r2SCAN run on Sc7Ga3N2 (Cmmm), neutral N vacancy, 24-atom cell finished: average outward relaxation of the first-neighbor shell around the defect = 0.037 Å, largest displacement of a host atom = 0.093 Å
r²SCAN+D3(BJ) run on ZrHf3S5Te3 (Pm, monoclinic), neutral Hf monovacancy (V_Hf) (4-fold site), 24-atom cell finished: average outward relaxation of the first-neighbor shell around the defect = 0.070 Å, largest displacement of a host atom = 0.951 Å
r2SCAN run on Rh3ScB2 (P6/mmm, hexagonal), neutral Sc monovacancy (V_Sc), 36-atom cell finished: average outward relaxation of the first-neighbor shell around the defect = -0.012 Å, largest displacement of a host atom = 0.297 Å
r2SCAN run on NiCo7Fe8 (I4/mmm, tetragonal), neutral Ni on the Co site (Ni_Co) (site 3 of 4), 32-atom cell finished: average outward relaxation of the first-neighbor shell around the defect = 0.006 Å, largest displacement of a host atom = 0.051 Å
r2SCAN run on Pd7ScP2 (I4/mmm, tetragonal), neutral P monovacancy (V_P), 30-atom cell finished: average outward relaxation of the first-neighbor shell around the defect = -0.005 Å, largest displacement of a host atom = 0.097 Å
r2SCAN run on Zn3Cu2Hf3 (P-62m, hexagonal), neutral Cu on the Zn site (Cu_Zn), 24-atom cell finished: average outward relaxation of the first-neighbor shell around the defect = -0.026 Å, largest displacement of a host atom = 0.208 Å
PBEsol run on Co3YLa7 (P3, trigonal), neutral Co monovacancy (V_Co), 33-atom cell finished: average outward relaxation of the first-neighbor shell around the defect = -0.006 Å, largest displacement of a host atom = 0.227 Å
r2SCAN run on Cd4MgS3Te2 (I-4m2, tetragonal), neutral Cd monovacancy (V_Cd) (next to 4 S), 30-atom cell finished: average outward relaxation of the first-neighbor shell around the defect = -0.006 Å, largest displacement of a host atom = 0.222 Å
r2SCAN run on Sn3Zr5Si (P6_3/mcm, hexagonal), neutral Sn on the Si site (Sn_Si), 36-atom cell finished: average outward relaxation of the first-neighbor shell around the defect = 0.108 Å, largest displacement of a host atom = 0.139 Å
r2SCAN run on PdZrAs (P6_3/mmc, hexagonal), neutral Zr monovacancy (V_Zr) (site 2 of 2), 36-atom cell finished: average outward relaxation of the first-neighbor shell around the defect = -0.023 Å, largest displacement of a host atom = 0.101 Å
r2SCAN run on σ-Ni2P2O7 (P21/c), neutral Ni vacancy, 44-atom cell (remark: not the ground state) finished: average outward relaxation of the first-neighbor shell around the defect = 0.237 Å, largest displacement of a host atom = 0.689 Å
r2SCAN run on Cs2PoBr6 (Fm-3m), neutral Br vacancy, 36-atom cell finished: average outward relaxation of the first-neighbor shell around the defect = -0.196 Å, largest displacement of a host atom = 0.196 Å
r2SCAN run on Ga5InPSb5 (P3m1, trigonal), neutral Ga monovacancy (V_Ga) (site 5 of 5), 36-atom cell finished: average outward relaxation of the first-neighbor shell around the defect = -0.306 Å, largest displacement of a host atom = 0.329 Å
r2SCAN run on elpasolite-type FeLiK2F6, neutral K monovacancy (V_K), 30-atom cell finished: average outward relaxation of the first-neighbor shell around the defect = 0.036 Å, largest displacement of a host atom = 0.134 Å
r²SCAN+rVV10 run on PtSn2TiSe8 (P2/m, monoclinic), neutral Pt on the Se site (Pt_Se) (next to 2 Sn and 1 Ti), 24-atom cell finished: average outward relaxation of the first-neighbor shell around the defect = -0.273 Å, largest displacement of a host atom = 0.401 Å
r2SCAN run on Au2RhY (I4/mmm, tetragonal), neutral Y on the Au site (Y_Au), 36-atom cell finished: average outward relaxation of the first-neighbor shell around the defect = 0.032 Å, largest displacement of a host atom = 0.160 Å